Simulation summary

Crystal; Space group; Case; Functional; Magnetic moment [Bohr magnetons per atom]
MnBaSb2; I4/mmm, #139; -0.5% biaxial strain in the (001) plane; HSE06; 0.00